DFT results

Formula & Symmetry & System & Method & Remark & Result \\
\hline
WMo3S6Se2 & Pmm2 & Bi substituting for Se, 1 in 4 & LDA & doubtful & total spin moment per cell 0.004 μB; largest on-site spin moment 0.000 μB \\
filled skutterudite LaFe$_4$Sb$_{12}$ & - & cobalt substituting for iron, 25% Co-doped & r²SCAN & - & total spin moment per cell 0.099 μB; largest on-site spin moment 0.105 μB \\
trigonal Mg$_4$GeSnO$_8$ & P3m1 & lithium substituting for magnesium (site 2 of 2), site fraction 1/8 & GGA-PBE & - & total spin moment per cell 0.997 μB; largest on-site spin moment 0.177 μB \\
tetragonal Mn$_2$GaAlSn$_2$ & P4mm & neutral tin antisite on the gallium site, 24 atoms/cell & GGA-PBEsol & doubtful: two programs disagree under PBEsol & total spin moment per cell 15.49 μB \\
Na14Mn2O9 & P-3 & H substituting for O (site 3 of 3), 1 in 9 & r²SCAN & doubtful: the moment doesn't fit the electron count, so bands are partly filled on this k-mesh & total spin moment per cell 10.13 μB; largest on-site spin moment 4.347 μB \\
AlS & - & tin substituting for aluminum in a sheet, site fraction 1/18 & HSE & doubtful & total spin moment per cell 1 μB \\
Sc3AlN4 & I4/mmm & neutral Al vacancy, 32-atom cell & GGA-PBE & doubtful: the moment doesn't fit the electron count, so bands are partly filled on this k-mesh & total spin moment per cell 1.296 μB; largest on-site spin moment 0.148 μB \\
trigonal In$_2$AlP$_3$ & P3m1 & hafnium substituting for indium (site 1 of 2), site fraction 1/8 & r²SCAN & doubtful: the moment doesn't fit the electron count, so bands are partly filled on this k-mesh & total spin moment per cell 0.883 μB; largest on-site spin moment 0.373 μB \\